SiGe (space group P3m1, trigonal), -0.75% uniaxial strain along [0001] by PET-OMat-S (machine-learned potential) -> cell volume per atom 22 Å^3/atom
WReO6 (space group P4/mmm, tetragonal) by LDA (remark: doubtful) -> density of states N(E) averaged over approximately E_F ± 0.4 eV 0.162 states/eV per atom